| compound | symmetry | case | functional | remark | maximum zone-center phonon frequency (no LO-TO splitting) [cm-1] |
|---|---|---|---|---|---|
| HfAu | P4/nmm, no. 129 | - | PBEsol | without LO-TO splitting | 163 |
| Ti4NbCo | P4/mmm | - | HSE06 | without LO-TO splitting | 289 |
| Ba₄SiP | P4/mmm, no. 123 | - | PBEsol | without LO-TO splitting | 216 |
| Sc₃GaN₄ | Cmmm, no. 65 | - | r2SCAN | without LO-TO splitting | 681 |
| NiPt | P4/mmm, no. 123 | fixed RuPt cell | LDA | without LO-TO splitting | 180 |
| CsCuSe | Cmcm, no. 63 | uniaxial strain ε = +2.4% along [100] | PBE0+SOC | without LO-TO splitting | 327 |
| In₃AlAs₄ | I4̄2m, no. 121 | - | PET-OMAD-S (machine-learned potential) | without LO-TO splitting | 330 |
| CuSnBi | P6₃mc, no. 186 | - | PET-OMAD-S (machine-learned potential) | without LO-TO splitting | 163 |